Calculated properties

r2SCAN meta-GGA predicts that magnesium monoxide (#225) (tensile axis ∥ [110], all other σij = 0) has a length of the most stretched Mg–O bond at 12.5% tensile strain of 2.237 Å and a length of the most stretched Mg–O bond at 15% tensile strain of 2.267 Å.